Computed values

## transition state for P diffusion into Si-terminated PtSi(011), b < a < c convention, 1.3 P/nm², between the global surface minimum and the most stable site in the first 2.37 Å
rev-vdW-DF2 results
remark: the saddle leads to a state with a displaced host atom
P vib. freq. (fixed host, lower of 2 modes ⊥ to path): 273 cm^-1
P vibrational frequency (higher of two transverse modes, frozen lattice): 334 cm^-1

## subsurface interstitial P under the Si/Ti-terminated C54-TiSi2(131) surface, lattice constants a < b < c, 1.4 P per nm², energetically preferred site at 2.15–4.3 Å depth
rev-vdW-DF2 results
remark: metastable, as a structure with a displaced host atom lies over 1 eV lower
P vib. freq. (fixed host, min. of 3 modes): 222 cm^-1
P vibrational frequency (second highest of three modes, frozen lattice): 263 cm^-1
ν_max(P) (highest of 3 modes, fixed host): 482 cm^-1